First-principles data

| Crystal | Space group | Functional | Remark | Result |
|---|---|---|---|---|
| EuGeSc | I4/mmm, tetragonal | r²SCAN | - | nearest neighbours (Sc–Ge) 2.91 Å; nearest neighbours (Eu–Ge) 3.23 Å |
| CaRh4Si3 | P4/mmm, tetragonal | r²SCAN | - | field gradient Vzz (Ca) -2.64 ×10²¹ V/m²; field gradient's asymmetry (Ca) 0.00; quadrupole coupling size (Ca) 2.61 MHz; highest NQR line (Ca) 0.559 MHz; field gradient Vzz (Rh) -1.69 ×10²¹ V/m²; field gradient's asymmetry (Rh) 0.62 |
| BaMgS2 | P21/c, monoclinic | HSE | - | calculated least direct gap 3.33 eV; calculated band gap with spin-orbit coupling 3.24 eV |
| Eu5Li2O8 | C2/m, monoclinic | r²SCAN | - | nearest neighbours (Li–O) 1.85 Å; nearest neighbours (Eu–O) 2.23 Å |
| CaCuPd4Sn2 | R-3m, rhombohedral | r²SCAN | - | interband ε2 (0.5 eV) 39; interband ε2 (0.75 eV) 14; interband ε2 (1 eV) 11; interband ε2 (1.25 eV) 11; interband ε2 (1.5 eV) 11; interband ε2 (2 eV) 10 |
| PdSe6V2 | C2/m, monoclinic | r2SCAN+rVV10 | - | interband ε2 (3 eV) 15; interband ε2 (5 eV) 6.8 |
| GdKNaO5Ta | P4/nmm, tetragonal | r²SCAN | - | field gradient Vzz (Ta) 23.7 ×10²¹ V/m²; field gradient's asymmetry (Ta) 0.00; quadrupole coupling size (Ta) 1815 MHz; highest NQR line (Ta) 389 MHz |
| ordered Sr0.25Ca0.75RuO3 | Pm, monoclinic | r²SCAN | - | states at the Fermi level 0.34 per eV per atom |
| Al8Fe2La | Pbam, orthorhombic | r²SCAN | - | nearest neighbours (Fe–Al) 2.33 Å; nearest neighbours (Al–Al) 2.62 Å; nearest neighbours (La–Al) 3.18 Å |
| BiMo2O8Rb | P21/c, monoclinic | r²SCAN | - | calculated band gap 3.27 eV |
| BaMg2PdZn | P4/mmm, tetragonal | r²SCAN | - | reflectance (450 nm) 52 %; reflectance (550 nm) 44 %; reflectance (633 nm) 42 %; reflectance (650 nm) 42 % |
| Cl6GePbSn | P42nm, tetragonal | r2SCAN+rVV10 | - | mean Bader charge (Pb) 1.35 e; mean Bader charge (Sn) 1.37 e; mean Bader charge (Ge) 1.21 e; mean Bader charge (Cl) -0.66 e |
| Na2O6OsPb2 | C2/m, monoclinic | HSE | - | calculated band gap 0.00 eV |
| Au4Mg3Zn4 | Immm, orthorhombic | r²SCAN | - | interband ε2 (3 eV) 6.0; interband ε2 (5 eV) 3.0 |
| CoPt4 | I4/mmm, tetragonal | r²SCAN | - | absorption of a small sphere in water (400 to 700 nm) 12 μm²/μm³; absorption of a small sphere in water (700 to 1350 nm) 2.6 μm²/μm³ |
| RbBaAsI6 | P312 | r2SCAN+rVV10 | - | quadrupole coupling size (Ba) 31.0 MHz; highest NQR line (Ba) 15.5 MHz; field gradient Vzz (As) 0.132 ×10²¹ V/m²; field gradient's asymmetry (As) 0.00; quadrupole coupling size (As) 0.991 MHz; highest NQR line (As) 0.495 MHz |
| Al2CuRu | Cmme, orthorhombic | r²SCAN | - | absorption of a small sphere in water (400 to 700 nm) 11 μm²/μm³; absorption of a small sphere in water (700 to 1350 nm) 6.9 μm²/μm³ |
| LaRhAsO | P4/nmm | r²SCAN | - | mean Bader basin volume (La) 19.5 Å³; mean Bader basin volume (Rh) 18.4 Å³; mean Bader basin volume (As) 21.7 Å³; mean Bader basin volume (O) 13.4 Å³ |
| Ag3Mg2S6Sn | C2/m, monoclinic | r²SCAN | - | formation energy -0.68 eV/atom |
| C5H7BrO2Pd | P-1, triclinic | r2SCAN+rVV10 | - | energy above hull 204 meV/atom; cohesive energy 4.46 eV/atom; density 2.72 g/cm³ |
| CaIn4Pt2Y | Amm2, orthorhombic | r²SCAN | - | electrons per atom (filled shells, Y 4d) 2.0; band centre from the Fermi level (filled shells, Y 4d) -2.52 eV; electrons per atom (filled shells, Pt 5d) 9.1; band centre from the Fermi level (filled shells, Pt 5d) -3.43 eV; electrons per atom (filled shells, In 5s) 1.1; band centre from the Fermi level (filled shells, In 5s) -5.99 eV |
| NiPd2Pt2 | I4/mmm | r²SCAN | - | electrons per atom (filled shells, Ni 3d) 8.6; band centre from the Fermi level (filled shells, Ni 3d) -2.32 eV; electrons per atom (filled shells, Pd 4d) 9.3; band centre from the Fermi level (filled shells, Pd 4d) -2.56 eV; electrons per atom (filled shells, Pt 5d) 9.0; band centre from the Fermi level (filled shells, Pt 5d) -3.40 eV |
| BiCMg2Sc | P4/mmm, tetragonal | r²SCAN | - | resistivity times mean free path along worst axis 102 ×10⁻¹⁶ Ω m² |
| Ir2TaV | P4/mmm, tetragonal | r²SCAN | metallic, and in good metals electrons carry most of the heat | bulk over shear modulus 2.17; longitudinal sound speed 5.21 km/s; transverse sound speed 2.78 km/s; mean sound speed 3.11 km/s; Debye temperature 377 K; minimum lattice thermal conductivity 1.0 W/(m K) |
| Na8Sb2S | C2/m | r2SCAN+rVV10 shifted to the HSE06 gap | - | calculated onset above band gap 0.37 eV; onset of direct absorption at 10 per μm 2.34 eV; direct absorption at 589 nm 7.3 per μm; efficiency of an ideal solar cell 0.5 μm thick by direct absorption 23.9 % |
| Ag2Cl6Pu | Pnnm, orthorhombic | r2SCAN+U | - | sizes of spin moments (with spin-orbit coupling, Pu) 3.77 μB; net spin moment (with spin-orbit coupling) 3.86 μB per formula unit |
| LaPdAl2 | Cmcm | r²SCAN | - | reflectance (450 nm) 52 %; reflectance (550 nm) 58 %; reflectance (633 nm) 58 %; reflectance (650 nm) 58 % |
| GaIn8Pt3 | Pm-3m, cubic | r²SCAN | - | plasma frequency 5.94 eV; rms Fermi velocity 9.56 ×10⁵ m/s; resistivity times mean free path 14.0 ×10⁻¹⁶ Ω m² |
| LaIrSi | P63/mmc | r²SCAN | - | electrons per atom (filled shells, Si 3p) 2.8; band centre from the Fermi level (filled shells, Si 3p) -3.33 eV |
| TiV8W3 | P3m1, trigonal | r²SCAN | - | calculated band gap 0.00 eV |
| GaN2Ti4Zn | P-6m2, hexagonal | r²SCAN | - | quadrupole coupling size (Ga) 61.6 MHz; highest NQR line (Ga) 30.8 MHz; field gradient Vzz (N) 0.07 ×10²¹ V/m²; field gradient's asymmetry (N) 0.00; quadrupole coupling size (N) 0.035 MHz; highest NQR line (N) 0.026 MHz |
| Ba3P3Pd2 | Cmcm, orthorhombic | r2SCAN+rVV10 | - | wavelength (dip in reflectance) 500 nm; reflectance (dip in reflectance) 30 % |